{"compound": "I substituting for one Si atom at a depth of 1.4 Å in Si-terminated NiSi2(111)", "method": "BEEF-vdW on rescaled rev-vdW-DF2 geometries", "remark": "the same calculation in rev-vdW-DF2 missed its lab check on pure metals; metastable, as the impurity lies over 1 eV lower away from the site", "E_sub (I from HI(g) − ½H2(g), Si to Si(s)) [eV]": 4.05, "solute segregation energy (zero at the corresponding site 4.6 Å deep, negative where this site is more stable) [eV]": 0.01}
{"compound": "ClF3 adsorbed on bare monoclinic HfO2(-111)", "system": "coverage 0.76 per nm², reacted: split into FCl (on O) and 2 × F (on Hf), 2 Cl-F bonds opened", "method": "ωB97M-V//r²SCAN+rVV10", "remark": "not checked against measurements; other products may be lower", "reactive adsorption energy from the gas (negative if exothermic) [eV]": -3.93}
{"compound": "O(ads) on Mo(110) with an existing C6H6 coverage of 1.1 nm⁻²", "system": "1.75 nm² surface supercell", "method": "optB88-vdW//rev-vdW-DF2", "remark": "the same calculation in rev-vdW-DF2 missed its lab check on clean surfaces", "energy of formation from H2O(g) and H2(g) [eV]": -1.95}
{"compound": "an O vacancy near the interface of amorphous Al2O3 on amorphous InGa3Zn2O8", "system": "4.2 Å into the amorphous Al2O3 from interface 1, at a site bonded to 4 Al", "method": "HSE06", "remark": "one site in one model; this method missed its lab check", "one third of the trace of the 27Al hyperfine tensor A, atom with the most spin, charge state +1 [MHz]": 452.4}
{"compound": "amorphous In-Ga-Zn oxide (In:Ga:Zn = 1:3:2)", "system": "Ga atom (bonded to 5 O; to 4 O without the defect; 3.48 Å from the defect) at interstitial H (charge +1; as a hydroxyl; nearest metals Zn at 2.5 Å, In at 2.5 Å, Ga at 2.5 Å, Zn at 2.6 Å and In at 2.7 Å)", "method": "HSE06 on r²SCAN geometries", "remark": "such values missed their lab check; a learned potential made the glass", "gallium-71 quadrupolar coupling C_Q [MHz]": 6.5}
{"compound": "gas-phase reaction Mo(NtBu)2(StBu)2 + NH3 → Mo(NtBu)2(NH2)(StBu) + tBuSH", "method": "PBE0-D3(BJ)", "remark": "not checked against measurements; the barrier from the reactants' complex may be much higher", "single-step enthalpy barrier at 298 K from separated reactants [kJ mol⁻¹]": 85.1, "activation entropy ΔS‡ at 298 K and 1 bar, elementary step, referenced to the isolated reactants [J/(mol K)]": -152}
{"compound": "reaction Al(NCO)3(g) + e⁻ → Al(NCO)2(g) + NCO⁻(g)", "method": "r²SCAN-D4//ωB97X-D3(BJ)", "remark": "not checked against measurements", "thermochemical threshold E_th(0 K) [eV]": 1.76}
{"compound": "Cu self-diffusion along the Σ19 (331)[1-10] symmetric tilt grain boundary in fcc Cu", "method": "RPBE", "remark": "the same calculation in r2SCAN missed its lab check", "total activation energy for diffusion along [1-10] [eV]": 0.94, "total activation energy for diffusion along [11-6] [eV]": 0.99, "activation energy in the easiest direction minus the bulk value [eV]": -0.75}
{"compound": "reaction GeF4(PH3)(g) + e⁻ → GeF4⁺(g) + PH3(g) + 2e⁻", "method": "ωB97M-V//ωB97X-D3(BJ)", "remark": "not checked against measurements", "thermochemical threshold E_th(0 K) [eV]": 14.76}
{"compound": "H-terminated Ge(110) except at the reaction site", "system": "reaction H2O(g) → OH* + H* (dissociative adsorption) at two bonded surface atoms (bare Ge and bare Ge), surface cell area 1.36 nm²", "method": "HSE06-D3(BJ)//r²SCAN+rVV10", "remark": "not checked against measurements", "adsorption energy prior to reaction, negative for binding [eV]": -0.66, "ΔE_rxn from the separated reactants to the product [eV]": -1.34}
{"compound": "amorphous InGaZnO4 generated with a cooling rate of 270 K/ps", "system": "Ga atom (bonded to 4 O at 1.82 to 1.91 Å), undefected host, quenched structure no. 1", "method": "LAK on r²SCAN geometries", "remark": "such values missed their lab check; a learned potential made the glass", "gallium-71 quadrupolar coupling C_Q [MHz]": 18.4}
{"compound": "gaseous SiMe3(OiPr)", "system": "name: isopropoxytrimethylsilane", "method": "ωB97X-D3(BJ)", "q_Hirshfeld(Si) [e]": 0.43, "Hirshfeld charge q of the least positively charged methyl ligand [e]": -0.10, "most positive Hirshfeld charge of an individual coordinated methyl group [e]": -0.08, "isopropoxide ligand charge (Hirshfeld) [e]": -0.15}
{"compound": "vacant O site in amorphous In–Ga oxide (In:Ga = 2:1)", "method": "DD-PBE0", "remark": "a learned potential made the glass; not checked against measurements; leaves out sites that trap nothing; some of its traps are shallow in r2SCAN, and may ionise in a larger cell", "σ[ε(+2/0)], site-to-site [eV]": 0.32, "standard deviation of the (+2/0) charge transition level over sites, after any downhill hop in each charge state [eV]": 0.29, "σ_sites of the +2/0 transition level, both charges at a single site [eV]": 0.35}
{"compound": "reaction TiF2(NH2)(g) + e⁻ → TiF2⁺(g) + NH2(g) + 2e⁻", "method": "ωB97M-V//ωB97X-D3(BJ)", "remark": "not checked against measurements", "thermochemical threshold E_th(0 K) [eV]": 11.91}
{"compound": "Br adatom on Si-terminated TiSi(210) (lattice parameters b < c < a)", "method": "detailed balance with unit sticking on RPBE//rev-vdW-DF2", "remark": "the same calculation in rev-vdW-DF2 missed its lab check on binding energies", "log10 of the rate constant for desorption in s⁻¹ at 200 °C": -15.3, "log10 of the rate constant for desorption in s⁻¹ at 300 °C": -10.2, "log10 of the rate constant for desorption in s⁻¹ at 400 °C": -6.6}
{"compound": "hcp Ru(0001) / D022 Al3Nb(112) junction", "system": "stack given from the bottom upwards, 13:3 matched surface cells, coherency strain up to 2%, azimuthal misorientation 21° between successive crystals' close-packed rows", "method": "r²SCAN + Landauer transport", "remark": "this method missed its lab check on sharp joins of pure metals; an idealized interface; sensitive to the cell, as the crystal has few channels", "resistance–area product (RA) [fΩ m²]": 8.59, "R̄ (incident from bottom Ru) [%]": 95.8, "mean electron reflection probability, upper Al3Nb side [%]": 25.2, "G/A (Landauer) [×10¹⁵ S/m²]": 0.07043}